Simulation summary

## Er2LuC2 (I41/amd)
r2SCAN results
remark: 4f moments left out
total magnetic moment per atom: 0.00 μB per atom

## ordered Cd$_{0.25}$Zn$_{0.75}$SiAs$_{2}$ (P1)
HSE06 results
total magnetic moment per atom: 0.00 μB per atom

## Ni1 O5 Pd2 (P-1)
r²SCAN+U results
total magnetic moment per atom: 0.00 μB per atom

## Nb2VS4 (Pmmn)
r²SCAN+rVV10 results
total magnetic moment per atom: 0.00 μB per atom

## Sr2MnO4 (I4/mmm)
r²SCAN+U results
total magnetic moment per atom: 0.00 μB per atom

## Be1 Cd4 O5 (P2$_{1}$)
r2SCAN results
total magnetic moment per atom: 0.00 μB per atom

## C1 Cl7 Tc1 (Cc)
r²SCAN+rVV10 results
total magnetic moment per atom: 0.00 μB per atom

## TlAsTe2 (R-3m)
r²SCAN+rVV10 results
total magnetic moment per atom: 0.00 μB per atom

## As1 Cu3 P1 (Cmcm)
r²SCAN+rVV10 results
total magnetic moment per atom: 0.00 μB per atom

## Cr2 Ge1 (Pnma)
r2SCAN results
total magnetic moment per atom: 0.01 μB per atom

## Cd1 Ge1 Li2 (F-43m)
r²SCAN+D4 results
total magnetic moment per atom: 0.00 μB per atom

## bismuth nickelate (P-1)
r²SCAN+U+rVV10 results
total magnetic moment per atom: 0.00 μB per atom